DFT results

According to DFT-LDA, CdO2Sn (space group #99) (remark: doubtful: it includes the strain energy of another functional's geometry) has an enthalpy of formation of -1.2 eV atom⁻¹.

At the DFT (PBE) level, Fe2O6RuSc (space group #146) (remark: doubtful) shows an enthalpy of formation of -1.7 eV atom⁻¹.